First-principles data

With transition-state theory on RPBE with r2SCAN+rVV10's prefactor, we obtain for a single W adatom on a coherently strained Pt bilayer on a substrate of Ir(111) (remark: not checked against measurements; the added element's arrangement is assumed; only a scale, as the barrier is under 3 kT) a rate per path of hopping in the easiest direction (400 °C) of 2.2e+11 s⁻¹. Calculations on vacancy-mediated indium diffusion in tetragonal Nb4N3 in I4/mmm (replacing niobium, with a niobium-site vacancy as its partner) with PBEsol on r2SCAN geometries (remark: not checked against measurements; activation energies built on it missed their lab check) yield a migration barrier (within the (001) plane) of 3.92 eV, a upper bound on the migration barrier (in all three dimensions) of 4.40 eV and a top of the highest hop in which the guest moves (above the lowest guest-vacancy pair) of 2.73 eV. Calculations on a Cl atom (in ClMoO2; bonded to Mo) of the adsorbed product of the step MoO2Cl2 → MoO2Cl* + Cl* on structurally distorted (100)-oriented cubic TaN with a bare surface (adsorbate coverage of 0.65 per nm²) with PBEsol ΔSCF on r2SCAN+rVV10 geometries (remark: not checked against measurements; the thin slab distorts; the surface is metastable, as it has a lower form; the program warned about the relaxation's electronic state; the slab is probably too thin, so it may be 0.4 eV off; the product may have lower forms) yield a core-level Cl 2p3/2 binding-energy shift (relative to Cl bonded to Mo in gaseous MoO2Cl2, after adding the adsorbate-free surface's work function) of -4.85 eV. With ωB97M-V/SMD//B3LYP-D4, we obtain for the aqueous cleavage of the Ti-O bond of Ti(OH)3-OTi(OH)3 (a cluster model of TiO2) by H3PO4 (4 further explicit waters, etchant at 1 mol/L, a path on which the metal first binds the new group) (remark: this method missed its lab check; includes the metal's uptake of water; the metal may hold too few waters; forms with a further bridge, which can be much lower, were left out) an electronic energy of the reactant complex relative to the separated reactants of -116.7 kJ/mol, an electronic energy of the first transition state relative to the separated reactants (Ti-O forms) of -110.2 kJ/mol, an electronic energy of the intermediate relative to the separated reactants (with the bond whole and a new group other than water on the metal) of -143.8 kJ/mol, an electronic energy of the second transition state relative to the separated reactants (Ti-O breaks) of -95.0 kJ/mol and an electronic energy of the product complex relative to the separated reactants of -94.3 kJ/mol. Calculations on vacancy-mediated lithium diffusion in hexagonal Os in P6_3/mmc (replacing osmium, with an osmium-site vacancy as its partner) with PBEsol on r2SCAN geometries (remark: not checked against measurements) yield a migration barrier (in all three dimensions) of 2.82 eV, a top of the highest hop in which the guest moves (above the lowest guest-vacancy pair) of 0.78 eV and a solute-vacancy binding energy (positive if they attract) of 0.22 eV. Calculations on the etch step (*Si)3Si(CH3) + HBr(g) → (*Si)2SiBr(CH3) + *SiH (HBr breaking the Si-Si back bond) on CH3-terminated Si(111) (one CH3 per top-layer Si) (1.15 nm² supercell) with HSE06-D3(BJ)//r2SCAN+rVV10 (remark: not checked against measurements) yield an adsorption energy before reaction (negative if bound) of -0.17 eV and a reaction energy (from the separated reactants to the product) of 1.08 eV. With r2SCAN ΔSCF on r2SCAN+rVV10 geometries, we obtain for a C atom (in C4H12N2Ti; bonded to 3 H and N; one of 4 alike) of the adsorbed product of the step O-H* + O-Ti(NMe2)3* → (O)2Ti(NMe2)2* + HNMe2 (earlier: Ti(NMe2)4 binds at O-H and loses NMe2 as HNMe2) on hydroxylated anatase TiO2(001) surface (4.7 terminal OH/nm²) (adsorbate coverage of 0.78 per nm²) (remark: not checked against measurements; the real surface's full reconstruction is left out; the product may have lower forms) a core-level C 1s binding-energy shift (relative to C bonded to 3 H and N in gaseous Ti(NMe2)4, a mean over 8 such atoms) of 0.14 eV, an initial-state part of the C 1s shift (relative to C bonded to 3 H and N in gaseous Ti(NMe2)4, a mean over 8 such atoms) of 1.14 eV and a final-state (screening) part of the C 1s shift (relative to C bonded to 3 H and N in gaseous Ti(NMe2)4, a mean over 8 such atoms) of -1.00 eV. Calculations on cubic NbN in Fm-3m (tensile axis ∥ [210], all other σij = 0) with PBEsol (remark: in r2SCAN the structure is unstable, or nearly so, even before it's strained) yield a true tensile stress (at 1% tensile strain) of 3.13 GPa, a true tensile stress (at 2.5% tensile strain) of 8.15 GPa, a true tensile stress (at 5% tensile strain) of 14.3 GPa, a true tensile stress (at 6.2% tensile strain) of 16.7 GPa, a true tensile stress (at 6.6% tensile strain) of 16.9 GPa and a true tensile stress (at 7.5% tensile strain) of 16.2 GPa. With r2SCAN, we obtain for an O atom (bonded to 4 In; 3.08 Å from the defect) at interstitial H (charge -1; as H on metal; nearest metals In at 1.9 Å, In at 2.1 Å, In at 2.9 Å, In at 3.3 Å and In at 3.4 Å) in glassy In2O3 (remark: not checked against measurements; a learned potential made the glass; usually not the lowest form at this charge; without the cell's charged background, about 0.2 eV higher per unit of positive charge; with the core hole its sign may differ) an initial-state O 1s binding-energy shift (relative to its element's mean in the defect-free film) of -0.05 eV and an initial-state O 1s binding-energy shift (relative to the same atom without the defect) of 0.06 eV. Calculations on (CH3)2NNH2* dissociation to CH3N(CH2)NH2* + H* on CO/Mo(110) with 10.7 CO species/nm² (1.12 nm² surface supercell) with harmonic transition-state theory on rev-vdW-DF2 (remark: this method missed its lab check on clean surfaces' barriers; the barrier may be too high, as the path starts above the reactants' lowest state; may be too fast, as any rise to the separated fragments isn't counted; further bonds break past the saddle) yield a log10 of the forward rate constant in s⁻¹ (200 °C) of 4.5, a log10 of the forward rate constant in s⁻¹ (300 °C) of 6.1 and a log10 of the forward rate constant in s⁻¹ (400 °C) of 7.2. With DD-PBE0 on HSE06 geometries, we obtain for the complex formed by niobium at the zirconium position and strontium at the zirconium position in monoclinic ZrO2 in P2_1/c (charge -2, spin 1/2, about C1 symmetry, nucleus: Nb with 7 O at 1.94 to 2.29 Å, part of the defect and with the most spin) a net spin on the atom (in its Voronoi cell) of 0.738 electrons. With r2SCAN, we obtain for Br bound to the Ti vacancy in tetragonal TiAlN2 in I4_1/amd (Br, neighbour shell 6 N/3 Ti/1 Al, one Al sitting on an Ti site instead of its own) a shortest Br-N distance of 2.24 Å, a shortest Br-Ti distance of 2.43 Å, a shortest Br-Al distance of 2.70 Å and a distance of Br from the nearest ideal Al site (a vacated one) of 0.47 Å. With r2SCAN on HSE06 geometries, we obtain for Pd on Si's site in β-Si3N4 in P63/m (charge +1, spin 1/2, about Cs symmetry, nucleus: Si with 4 N at 1.72 to 1.73 Å, 3.15 Å from the atom with the most spin, mean of 2 alike) a net spin on the atom (in its Voronoi cell) of 0.005 electrons. With HSE06-D3(BJ)//r2SCAN+rVV10, we obtain for the reaction O-H* + Ti(NMe2)4 → O-Ti(NMe2)3* + HNMe2 (first ligand exchange) on hydroxylated rutile SnO2(110), with 4.7 terminal OH and 4.7 bridging OH per nm² (1.29 nm² cell) (remark: not checked against measurements; charge probably enters the slab's conduction band, so it's sensitive to the k-mesh and method; sensitive to the slab's thickness) an adsorption energy before reaction (negative if bound) of -0.91 eV. Calculations on Sn interstitial in a-TiO2 (EF halfway between the valence and conduction band edges) with PBEsol on r2SCAN geometries (remark: not checked against measurements; a learned potential made the glass) yield a most stable charge state of 4 e. Calculations on dissolved Be in TiSi in Pnma (rich limits set by the pure elements or spontaneous vacancies, ignoring other compounds) with RPBE on r2SCAN geometries (remark: the same calculation in r2SCAN missed its lab check) yield an equilibrium activation energy of diffusion by Si vacancies, from its most stable site (Ti-rich) of 3.71 eV and an equilibrium activation energy of diffusion by Si vacancies, from its most stable site (Si-rich) of 5.19 eV. Calculations on the reaction Rh(Me-amd)(CO)2* + O* → Rh(Me-amd)(CO)* + CO2* on Rh(111) precovered with 10.2 O per nm² (1.57 nm² cell, Me-amd: N,N'-dimethylacetamidinate) with rev-vdW-DF2 (remark: the barrier may be too high, as the path starts above the reactants' lowest state; the barrier may be too low, as DFT didn't follow the whole path; a lower path may have been missed; DFT didn't follow the whole path) yield a Rh-C distance in the transition state (breaking bond) of 1.95 Å, a C-O distance in the transition state (forming bond) of 1.50 Å, a magnitude of the transition state's imaginary frequency (rigid slab) of 95 cm-1, a net Bader charge on the adsorbate in the transition state of -0.15 e and a zero-point correction to the forward barrier of -0.02 eV. With LDA, we obtain for a bilayer of SnSSe (S-Sn-Se from the bottom) on GaSe sliding from AbbA BaC to AbbA CbA stacking (sites lettered from the bottom, anions in capitals, strained to a common lattice) (remark: not checked against measurements) a lattice constant of 3.702 Å, a change in the electrostatic potential step (vacuum above minus below) of -25.9 mV, a switchable 2D polarization (half the magnitude of the change in the vertical dipole per area) of 0.115 pC/m, a sliding barrier (out of AbbA CbA stacking) of 25.35 meV per unit cell, a sliding barrier per area (out of AbbA CbA stacking) of 2.137 meV/Å² and a sliding barrier (out of AbbA BaC stacking) of 15.19 meV per unit cell. With HSE06, we obtain for the complex formed by gallium at the aluminum position and an aluminum vacancy in alpha-Al2O3 in R-3c (charge -2, spin 1/2, about C1 symmetry, nucleus: Al with 6 O at 1.90 to 1.94 Å, part of the defect, 3.79 Å from the atom with the most spin) (remark: the isotropic part lacks core polarization) an isotropic ²⁷Al hyperfine coupling a of -0.31 MHz and an axial ²⁷Al hyperfine coupling b (A∥ = a + 2b) of 0.34 MHz. Calculations on the etch reaction CuCl2(s) + CH3SH(g) → CuCl(SCH3)(g) + HCl(g) of CuCl2 bulk in C2/m with HSE06-D3(BJ)//r2SCAN+rVV10 (remark: only r2SCAN+rVV10 has a lab check's verdict) yield an overall reaction energy per atom removed of 1.96 eV. With LAK on r2SCAN geometries, we obtain for an O atom (bonded to 2 Ga and 1 Zn; 3.06 Å from the defect) at an O vacancy (charge +2; the missing O was bonded to 1 In, 2 Ga and 1 Zn; nearest metals In at 2.4 Å, Ga at 2.5 Å, Zn at 2.7 Å, Ga at 2.8 Å and Zn at 3.2 Å) in amorphous In-Ga-Zn oxide (In:Ga:Zn = 1:4:1) (remark: such values missed their lab check; a learned potential made the glass; includes a lasting rearrangement of the glass) a quadrupole coupling C_Q of ¹⁷O of 5.10 MHz. Calculations on V_Ge near the interface of HfO2/SiO2 on Si0.5Ge0.5(001) strained to Si (Si0.5Ge0.5 side of interface 1 (upper (001) face, against SiO2), 1.7 Å deep, coordinated by 4 Si) with HISS (remark: one site in one model; a nearby site is lower; a lower state of another sort isn't counted; includes a wider rearrangement of the stack; not converged with the cell's size; the same calculation in HSE06 missed its lab check) yield an effective correlation energy U (charge -1) of 0.59 eV. With LAK on r2SCAN geometries, we obtain for an O atom (bonded to 2 In and 2 Zn; 2.49 Å from the defect) at an O vacancy with one H 3.5 Å away (charge -1; as H on metal; the missing O was bonded to 3 In and 1 Zn; the metals nearest to the vacant site are In at 1.9 Å, In at 2.2 Å, In at 2.2 Å, In at 2.4 Å and Zn at 2.9 Å) in amorphous indium gallium zinc oxide with an atomic ratio of In:Ga:Zn = 4:2:3 (remark: such values missed their lab check; a learned potential made the glass; it may ionize in a larger cell; metals trap two of the electrons, and in HSE06 such forms are almost never as stable as charge +1; the sign means little, as η is near 1) a quadrupole coupling C_Q of ¹⁷O of 2.71 MHz. With HSE06, we obtain for the complex formed by phosphorus at the silicon position and the hydrogen interstitial in zircon (ZrSiO4) (charge-state-specific ground-state geometry) (remark: not checked against measurements) a transition level above valence band (0/-2) of 5.88 eV, a pressure coefficient of the transition level's height above the valence band (0/-2) of 28 meV/GPa and a pressure coefficient of the transition level's depth below the conduction band (0/-2) of 0 meV/GPa. With HSE06, we obtain for a Si vacancy near the interface of nitridated SiO2 with the polar faces of 4H-SiC (0.6 Å into the 4H-SiC from interface 1, the Si face, (0001), of 4H-SiC against nitrided SiO2, at a site bonded to 3 C + 1 N) (remark: one site in one model; one charge is only metastable; this method missed its lab check) a vertical level above valence band of 4H-SiC (charge -4 to -3) of 3.08 eV, a relaxation energy after the vertical transition (charge -4 to -3) of 0.42 eV and a mass-weighted displacement ΔQ between the charge states (-3/-4) of 1.1 amu^½ Å. With HSE06-D3(BJ)//r2SCAN+rVV10, we obtain for the reaction La(acnac)3* → La vacancy + La(acnac)3(g) (acnac = 4-iminopent-2-en-2-olate) at a top La atom (originally bonded to 8 Cl) on LaCl3 (10-10) surface (surface unit cell of 1.96 nm²) (remark: not checked against measurements; a state may be metastable) a desorption energy of the etch product of 4.62 eV. Calculations on Ni substituting for Al at the Σ3 (112)[1-10] symmetric tilt grain boundary in CsCl-type IrAl (one solute atom per 0.88 nm²) with r2SCAN (remark: not checked against measurements) yield a segregation energy from a substitutional site in bulk IrAl (negative if bound) (most stable site) of -0.37 eV. With G0W0@ωB97X-D3(BJ)//ωB97X-D3(BJ), we obtain for gaseous SiF3Br (name: bromotrifluorosilane) a binding energy of occupied level 7 (counted from the highest, with levels of like energy grouped) of 18.8 eV. With detailed balance with unit sticking on r2SCAN+rVV10//rev-vdW-DF2, we obtain for Hacac adsorbed on Co/Si-terminated CoSi2(110) (Hacac: acetylacetone (enol)) (remark: the same calculation in rev-vdW-DF2 missed its lab check on binding energies) a log10 of the desorption rate constant in s⁻¹ (200 °C) of 0.1, a log10 of the desorption rate constant in s⁻¹ (300 °C) of 3.7 and a log10 of the desorption rate constant in s⁻¹ (400 °C) of 6.1. Calculations on Zr on Si's site next to interstitial H in alpha-quartz SiO2 in P3221 (net spin 1 μB at charge 0 and 0 μB at charge -1, in a metastable form at charge -1) with HISS (remark: one charge is never the lowest (negative U); one vibration describes it poorly; such values missed their lab check) yield a Huang Rhys factor (charge 0, from the geometry of charge -1) of 68, an effective phonon energy (charge 0, along the 0/-1 configuration coordinate) of 44 meV, a Huang Rhys factor (charge -1, from the geometry of charge 0) of 68, an effective phonon energy (charge -1, along the 0/-1 configuration coordinate) of 41 meV and an emission width at 0 K (hole capture at charge -1) of 0.54 eV. With r2SCAN, we obtain for an isolated [2-1-10] nanowire with a diameter of 1.03 nm, made of hexagonal Ti in P6_3/mmc (14-atom repeat unit) (remark: magnetic here, unlike the bulk, perhaps spuriously) a mean change in bond length on relaxing from the ideal cut of -1.9 % and a largest distance between nuclei across the wire of 9.5 Å. Calculations on the complex formed by boron at the aluminum position and lithium at the aluminum position in AlN (charge -1, spin 1/2, about C1 symmetry, nucleus: N with 1 B at 1.60 Å and 2 Al at 1.95 to 1.96 Å, with the most spin) with r2SCAN on HSE06 geometries (remark: in a test radical the isotropic part was over 25% off the all-electron value) yield an isotropic ¹⁴N hyperfine coupling a of 49.7 MHz and an axial ¹⁴N hyperfine coupling b (A∥ = a + 2b) of 35.8 MHz.